{"formula": "Rb2GeBr3Cl2I", "sg": "P1", "case": "Cm order with 40% unlike pairs", "xc": "r2SCAN", "remark": "doubtful: it includes the strain energy of another functional's geometry", "energy relative to the Cm order with 60% unlike pairs [meV/atom]": -0.882}